First-principles data

Formula	Symmetry	Functional	Result
InSb2Se	C2/m	HSE06	calculated minimum direct band gap 0.82 eV
Ag2ZnIn2S5	Cm	r²SCAN	formation enthalpy -0.6 eV per atom